Simulation summary

SCAN gives Zn2NF in P-4m2 (at 5 GPa) a density of states within about 0.2 eV of the Fermi level of 0.084 states/eV per atom.
optB88-vdW predicts that ordered Sn0.25Si0.75 in P2_1/m has a density of states within about 0.2 eV of the Fermi level of 0.175 states/eV per atom.
PBE gives InMg5 in P-62m (remark: doubtful) a density of states within about 0.2 eV of the Fermi level of 0.447 states/eV per atom.
PBEsol predicts that Zn3AsSb in Pm-3m (remark: doubtful) has a density of states within about 0.2 eV of the Fermi level of 0.907 states/eV per atom.